Simulation summary

Task: estimate the r²SCAN result for the (001) surface of Ir2ZnB2 (space group I4/mmm) (ending in Zn over Ir).
Answer: work function 2.99 eV

Task: estimate the HSE result for an Y_Ca center in chromatite (CaCrO4) (remark: further charges may be stable).
Answer: transition level above valence band (+1/0) 2.90 eV and transition level below conduction band (+1/0) 0.80 eV

Task: estimate the r²SCAN result for the (0 1 0) surface plane of MgNb2O6 (space group Pbcn) (top layer 6 O, then Mg).
Answer: tensile surface stress averaged over directions 0.9 N/m

Task: estimate the r²SCAN result for the (100) surface of UAu2Al (space group Pnma) (ending in 2 Au over Al).
Answer: work function 4.33 eV

Q: What does DD-RSH-CAM give for a P_N center in Li2CN2 (space group I4/mmm)?
A: The transition level above valence band (+1/0) is 1.78 eV and the transition level below conduction band (+1/0) is 5.12 eV.

Q: What does HSE give for the (0 0 1) surface plane of Sr4Ti3IrO12 (space group P4/m) (top layer Sr2O2, then TiIrO4, from the bulk band edges)?
A: The electron affinity is 1.97 eV.

Q: What does r²SCAN+rVV10 give for the (1 0 0) surface plane of Th3P4-type La3Se4 (top layer half a plane of La, then 2 Se)?
A: The work function is 2.53 eV.

Task: estimate the r²SCAN result for the (001) surface of Ca2InNbO6 (space group P21/c) (ending in Ca2O2 over 2 O, from the bulk band edges).
Answer: ionization potential 5.15 eV

Q: What does r²SCAN give for the (0 1 0) surface plane of Ca2TiNbO6 (space group P2_1/m) (top layer 2 O, then TiNb)?
A: The work function is 2.62 eV.

Task: estimate the r²SCAN with HSE06 band edges result for a V_Ru center in LiMg2RuH7 (space group P6_3/mmc) (in equilibrium with the host's decomposition products) (remark: further charges may be stable).
Answer: formation energy with Fermi level at valence band top (charge +2) -2.50 eV, formation energy with Fermi level at valence band top (charge 0) 3.11 eV and formation energy with Fermi level at valence band top (charge -2) 10.18 eV

Task: estimate the r²SCAN result for the (1 1 0) surface plane of ScCu2 (space group I4/mmm) (top layer ScCu2, then ScCu2).
Answer: work function 3.94 eV

Q: What does r²SCAN+U+rVV10 give for NaV3Br8 (space group R-3m)?
A: The magnetic moment is 0.67 μB/atom.

Task: estimate the HSE result for YInI4 (space group C2/m).
Answer: computed layer band gap 2.05 eV

Task: estimate the HSE result for Cl on O's site next to interstitial O in α-Al2O3 (space group R-3c).
Answer: binding energy (positive if they attract) (Cl_O(+1) + O_i(+1) → Cl_O–O_i(+2)) 0.06 eV, binding energy (positive if they attract) (Cl_O(+1) + O_i(0) → Cl_O–O_i(+1)) 0.41 eV and binding energy (positive if they attract) (Cl_O(+1) + O_i(-2) → Cl_O–O_i(-1)) 1.27 eV

Q: What does DD-RSH-CAM give for Fe on Ga's site in wurtzite GaN (space group P63mc)?
A: The zero phonon line (hole capture at charge -1) is 3.32 eV, the relaxation energy (hole capture at charge -1) is 0.61 eV, the mean phonon energy (hole capture at charge -1) is 80 meV, the lower bound on the Huang Rhys factor (hole capture at charge -1) is 7.7, the classical barrier to nonradiative capture (hole capture at charge -1) is 3.00 eV and the emission peak if radiative (hole capture at charge -1) is 2.71 eV.

Task: estimate the HSE result for the (1 1 0) surface plane of Tl2MnF5·H2O (space group Cmcm) (top layer half a plane of Tl, then O, from the bulk band edges).
Answer: ionization potential 6.80 eV